{"formula": "Ga2Al3P3As2", "sg": "R3m, rhombohedral", "xc": "r2SCAN+rVV10", "volume [Å^3/atom]": 21.2}
{"formula": "CsKBrI", "sg": "R3m, rhombohedral", "case": "+1% uniaxial strain along [0001]", "xc": "r2SCAN", "lowest zone-centre optic mode frequency (negative when imaginary) [1/cm]": 53.02, "average high-frequency dielectric constant": 2.594, "polarization-averaged long-wavelength refractive index": 1.611, "signed birefringence (n_ε − n_ω)": 0.008}
{"formula": "Zn2InAl2", "sg": "I4/mmm, tetragonal", "xc": "HISS", "DOS near E_F (about ±0.2 eV) [states/eV per atom]": 0.228}
{"formula": "Cs2Ba2AsSb", "sg": "P4mm, tetragonal", "xc": "r2SCAN", "volume [Å^3/atom]": 49.5}
{"formula": "PbB2Se2S2", "sg": "C2", "xc": "RPA@r2SCAN", "E_mix (ref. PbB2Se4 and PbB2S4, both I422) [meV/atom]": 8.400}
{"formula": "TiSiC2", "sg": "Pmn21, orthorhombic", "xc": "mBEEF", "remark": "doubtful", "reciprocal of the direction-averaged inverse hole effective mass [m_e]": 1.367}
{"formula": "Ba2ZrPdO6", "sg": "Fm-3m, cubic", "xc": "PET-OMat-S+D3(BJ) (machine-learned potential)", "remark": "without LO-TO splitting", "top zone-centre optical mode [1/cm]": 718}
{"formula": "Li2CuVS3Se", "sg": "Cm, monoclinic", "xc": "HSE06", "E_f [eV atom⁻¹]": -1.04}
{"formula": "Ni3ZnC", "sg": "Pm-3m, cubic", "xc": "PET-OMat-S (machine-learned potential)", "maximum phonon frequency at Γ (simulation cell) [1/cm]": 719.8}
{"formula": "YGaO2Te", "sg": "P4mm, tetragonal", "xc": "TM", "E_f [eV atom⁻¹]": -2.15}
{"formula": "Au5Cu4", "sg": "I4/mmm, tetragonal", "xc": "MACE-MPA-0 (machine-learned potential)", "remark": "without LO-TO splitting", "top zone-centre optical mode [1/cm]": 165}
{"formula": "LuZn", "sg": "Pm-3m", "case": "on the lattice of ScZn", "xc": "PBEsol", "compression modulus [GPa]": 117}
{"formula": "LaPdMnGe2", "sg": "F222", "xc": "r2SCAN", "DOS near E_F (about ±0.4 eV) [states/eV per atom]": 0.354, "spin polarization near the Fermi level [%]": 7.90, "highest spin magnetic moment among all atomic sites [μB]": 3.981}
{"formula": "BaYAgS2Se", "sg": "Cmcm, orthorhombic", "xc": "PET-OMAD-S (machine-learned potential)", "volume [Å^3/atom]": 24.6}
{"formula": "Sc3Co6CdIn2", "sg": "C2/m, monoclinic", "xc": "OFR2", "DOS near E_F (about ±0.4 eV) [states/eV per atom]": 0.785}
{"formula": "Pt2Co3", "sg": "R-3m, rhombohedral", "xc": "PBEsol", "transverse sound velocity v_t of the polycrystalline aggregate [km/s]": 2.874, "Debye temperature from elastic wave velocities [K]": 409.8}
{"formula": "Cu2MnGeS4", "sg": "I-4, tetragonal", "xc": "HISS", "volume [Å^3/atom]": 19.4}
{"formula": "Ti2Se", "sg": "P63/mmc, hexagonal", "xc": "r2SCAN+SOC", "calculated bandgap energy [eV]": 0.00}
{"formula": "Sc6InN7", "sg": "I4/mmm", "xc": "r2SCAN+SOC", "calculated bandgap energy [eV]": 0.49}
{"formula": "ordered PbSe0.5Te0.5", "sg": "P4/nmm, tetragonal", "case": "+2.4% biaxial strain in the (001) plane", "xc": "SOGGA", "remark": "doubtful", "energy relative to the unstrained structure [meV/atom]": 14.37}
{"formula": "Sn3Si7", "sg": "I-4m2", "case": "+3% uniaxial strain along [110]", "xc": "r2SCAN", "lowest zone-centre optic mode frequency (negative when imaginary) [1/cm]": 40.53}
{"formula": "CsAgCdO2", "sg": "C2/m", "xc": "PBEsol", "electron effective mass [m_e]": 0.39}
{"formula": "Cs2SnClBr5", "sg": "I4mm, tetragonal", "xc": "r2SCAN", "electron effective mass [m_e]": 0.44}
{"formula": "MgLa4Zn", "sg": "P4/mmm", "xc": "r2SCAN", "volume [Å^3/atom]": 31.4}
{"formula": "Hf2V", "sg": "P4/nmm, tetragonal", "xc": "PBEsol", "volume [Å^3/atom]": 18.6}
{"formula": "PbCd2ZnSe4", "sg": "Pm, monoclinic", "case": "-1.2% biaxial strain in the (001) plane", "xc": "HSE06", "calculated bandgap energy [eV]": 1.46}
{"formula": "ThSe2Cl2", "sg": "C2/m, monoclinic", "xc": "HSE06+D3(BJ)", "volume [Å^3/atom]": 28.0}
{"formula": "LiYCu4", "sg": "F-43m", "xc": "LDA", "E_f [eV atom⁻¹]": -0.21}
{"formula": "Li2SrPbSb2", "sg": "P-3m1, trigonal", "xc": "PBEsol", "calculated bandgap energy [eV]": 0.47}
{"formula": "MgCd2S2Te", "sg": "P3m1, trigonal", "case": "+4.5% biaxial strain in the (0001) plane", "xc": "LDA", "calculated bandgap energy [eV]": 0.31}
{"formula": "NbPt2Ni", "sg": "I-4m2, tetragonal", "xc": "PET-OMat-S (machine-learned potential)", "remark": "without LO-TO splitting", "top zone-centre optical mode [1/cm]": 182}
{"formula": "hexagonal Mn3Ge", "sg": "P63/mmc, hexagonal", "xc": "LDA (VWN)", "magnetic moment [μB/atom]": 1.71, "experiment": "Mn3Ge (D0_22, I4/mmm): saturation moment per atom = 0.23 μB (298 K, composition Mn3.4Ge)"}